Si0.5Ge0.5(100)-(2×1), with one H on each dimer atom, reaction Si-H* + SiH3(NiPr2) → Si-SiH3* + HNiPr2 (ligand exchange on a hydrogen-ended surface), 1.22 nm² cell; ωB97M-V//r²SCAN+rVV10 (remark: not checked against measurements; a higher saddle may lie on the way; one random arrangement of the alloy); surface reaction barrier from the adsorbed reactant, E_act 1.05 eV; ETS relative to separated reactants 0.47 eV; reverse barrier height with respect to an intermediate 0.92 eV; overall activation energy, largest rise from any state to a later one, with desorption included 1.05 eV
otherwise hydrogen-covered GaN(0001) surface, reaction OH* + H* → O* + H2(g) (elimination from an adsorbed fragment; the group's H leaves with the other site's H) at two neighbouring top atoms (Ga-OH and Ga-H), H on three top atoms in four, 1.05 nm² cell; RPBE//r²SCAN+rVV10 (remark: not checked against measurements; the surface rearranged as it relaxed); activation energy barrier (Ea) 1.45 eV; reverse activation energy from the adsorbed products 0.42 eV
hydroxylated α-Al2O3(1-102), with 4.1 terminal OH and 4.1 bridging OH per nm², reaction O-H* + SiMe3(NMe2) → O-SiMe3* + HNMe2 (first ligand exchange), 1.22 nm² cell; HSE06-D3(BJ)//r²SCAN+rVV10 (remark: r2SCAN+rVV10 missed its lab check on barriers; other bonds change too; the saddle may be that of another motion); surface reaction barrier from the adsorbed reactant, E_act 0.28 eV; ETS relative to separated reactants -0.66 eV; reverse activation energy from the adsorbed products 1.03 eV; overall activation energy, largest rise from any state to a later one, with desorption included 0.58 eV
bare molybdenum(110), reaction CF3COOH → C2OF3* + O* + H* (in which further bonds part too), 1.12 nm² cell; optB88-vdW//r²SCAN+rVV10 (remark: r2SCAN+rVV10 missed its lab check on barriers); ETS − EIS, with the adsorbed state as initial state (IS) 0.67 eV; ETS relative to the separated reactants -1.50 eV
AlN(0001) with 3/4 ML NH2 and 1/4 ML NH3 on the top-layer Al atoms, reaction N-H* + Hf(NMe2)4 → N-Hf(NMe2)3* + HNMe2 (Hf(NMe2)4 = tetrakis(dimethylamido)hafnium), 1.00 nm² cell; optB88-vdW//r²SCAN+rVV10 (remark: r2SCAN+rVV10 missed its lab check on barriers; crowded by its periodic images; the polar slab has an unscreened field); ETS − EIS, with the adsorbed state as initial state (IS) 0.77 eV; ETS relative to the separated reactants -0.21 eV
clean (100) surface of TiN, reaction MoCl5 → MoCl4* + Cl* at a full inhibitor layer of butyltrihydroxysilane (bound by Si(nBu)(OH)3 → SiC4H11O3* + ½ H2; 5.6 per nm²), 1.78 nm² cell; rev-vdW-DF2//r²SCAN+rVV10 (remark: not checked against measurements; a surface atom is drawn up, over an unknown barrier; from a constrained structure, not a true saddle; its electronic state is in doubt; the adsorbed precursor is ionized, so this holds only at about one per cell); ETS − EIS, with the adsorbed state as initial state (IS) 5.61 eV
β-Si3N4(0001) surface with OH and NH densities of 6.0 and 6.0 nm⁻², respectively, reaction BuSH → SBu* + H* (by S-H scission, opening one of the surface's Si-N bonds; BuSH = butanethiol), 1.50 nm² cell; ωB97M-V//r²SCAN+rVV10 (remark: r2SCAN+rVV10 missed its lab check on barriers; a higher saddle may lie on the way; a lower path may exist; the slab has a lower form); ETS − EIS, with the adsorbed state as initial state (IS) 2.53 eV; ETS relative to the separated reactants 1.89 eV
bare platinum(111), reaction HfCp2Cl2 → C10H9Cl2Hf* + H* (by C-H scission; HfCp2Cl2 = dichlorobis(cyclopentadienyl)hafnium), 1.07 nm² cell; RPBE//r²SCAN+rVV10 (remark: r2SCAN+rVV10 missed its lab check on barriers; a lower path may exist; a lower, reacted state exists; its electronic state is in doubt); ETS − EIS, with the adsorbed state as initial state (IS) 0.76 eV
amorphous phase of Ta2O5, reaction Ta-O + HF → Ta-F + H-O of one molecule with one Ta-O bond, at the bond with the lowest transition state found; PBE0-D3(BJ) on r²SCAN+rVV10 geometries (remark: barely checked against measurements; a learned potential made the glass; probably about 0.2 eV too low, to judge by coupled cluster on molecules; the search is unsure in glasses with a metal; the molecule may have easier ways to react; the attacked bond doesn't fully break; includes the molecule's move from another atom, where it may react more easily); E_act with respect to the molecule's most favorable state next to the bond 0.04 eV
hydroxylated α-cristobalite SiO2(101) with 4.9 single silanols per nm², reaction O-InMe2* + H2O + H2O → O-InMe(OH)* + CH4 + H2O (co-reactant's ligand exchange; following O-H* + InMe3 → O-InMe2* + CH4; the grafted In is bonded to one O and one OH of the surface), 1.63 nm² cell; r²SCAN+rVV10 (remark: this method missed its lab check on barriers); surface reaction barrier from the adsorbed reactant, E_act 1.19 eV; ETS relative to separated reactants -0.22 eV; reverse activation energy from the adsorbed products 1.83 eV; overall activation energy, largest rise from any state to a later one, with desorption included 1.26 eV
Si(111) with one H bonded to every outermost Si atom, etch step (*Si)GeBr3 + HF(g) → *SiH + GeBr3F(g) (HF breaking the last Ge-Si back bond), 1.15 nm² cell; HSE06-D3(BJ)//r²SCAN+rVV10 with a ωB97M-V cluster correction (remark: r2SCAN+rVV10 missed its lab check on barriers; a lower path may exist); forward activation barrier starting from the adsorbed reactant 2.67 eV; transition state energy with respect to the separated reactants 2.45 eV; reverse activation energy from the adsorbed products 2.36 eV
Re(0001) whose terrace holds 1.0 Cl atoms per nm², etch step *ReCl2 + *Cl → ReCl3(g) (the Re is an adatom, and takes Cl from the terrace), 1.05 nm² cell; r²SCAN+rVV10 (remark: not checked against measurements; a higher saddle may lie on the way); forward activation energy 1.15 eV; reverse activation energy from the adsorbed products 0.10 eV
amorphous Si2N2O slab bearing NH2 (1.7 nm⁻²), OH (3.4 nm⁻²) and NH (3.4 nm⁻²), reaction N-H* + GeH4 → N-GeH3* + H2, 1.18 nm² cell; rev-vdW-DF2//r²SCAN+rVV10 (remark: r2SCAN+rVV10 missed its lab check on barriers; its edge-sharing tetrahedra may be unusually reactive; one patch of a glass that a learned potential made; the slab has a lower form); ETS − EIS, with the adsorbed state as initial state (IS) 1.73 eV; ETS relative to the separated reactants 1.49 eV
Ge(100)-2×1 with the dangling bond of every dimer atom saturated by one H, etch step (*Ge)2(*GeH)GeH + HBr(g) → (*Ge)2GeHBr + *GeH2 (HBr breaking the Ge-Ge dimer bond), 1.28 nm² cell; HSE06-D3(BJ)//r²SCAN+rVV10 with a ωB97M-V cluster correction (remark: r2SCAN+rVV10 missed its lab check on barriers; a lower path may exist); E(TS) − E(adsorbed reactants) 1.40 eV; TS energy relative to isolated reactants 1.23 eV; reverse barrier 2.01 eV; overall energy barrier (largest rise from any state to a later one) 1.40 eV
amorphous phase of In2O3, reaction In-O + H2O → In-OH + H-O of one molecule with one In-O bond, at one 2.07 Å bond picked for a low transition state and for a low product, with the attacked In bonded to 5 O, and the leaving O to 3 In at angles of 90° and 143° to the bond; rev-vdW-DF2 on r²SCAN+rVV10 geometries (remark: barely checked against measurements; a learned potential made the glass; other bonds change too; probably about 0.2 eV too low, to judge by coupled cluster on molecules; the search is unsure in glasses with a metal; includes the molecule's move from another atom, where it may react more easily; the attacked bond doesn't fully break; a higher saddle may lie on the way); E_act with respect to the molecule's most favorable state next to the bond 0.14 eV
hydroxylated HfO2 (monoclinic) (-111), 2.3 terminal + 2.3 bridging OH/nm^2, reaction O-H* + O-HfBr3* → (O)2HfBr2* + HBr (later ligand exchange; following O-H* + HfBr4 → O-HfBr3* + HBr; the grafted Hf is bonded to two O and one OH of the surface), 1.31 nm² cell; HSE06-D3(BJ)//r²SCAN+rVV10 (remark: r2SCAN+rVV10 missed its lab check on barriers; a lower path may exist; other bonds change too; the saddle may be that of another motion); activation energy barrier (Ea) 2.03 eV; reverse activation energy from the adsorbed products 0.07 eV; overall activation energy, largest rise from any state to a later one, with desorption included 2.63 eV